| Compound | System | Functional | Remark | Shortest bond from adsorbate C to surface Ru [Å] | Shortest bond from adsorbate N to surface Ru [Å] | Longest C-N bond length within the adsorbate [Å] | C-C bond length within the adsorbate [Å] | Longest C-H bond length within the adsorbate [Å] |
|---|---|---|---|---|---|---|---|---|
| CH2CNC on the (0001) surface of ruthenium precovered with 3.9 nitrogen atoms per nm² | A = 1.02 nm² | rev-vdW-DF2 | the layer rearranges into a higher form than its reference, and a lower one may exist; the search may have missed a lower arrangement of the layer | 1.98 | 2.20 | 1.40 | 1.44 | 1.10 |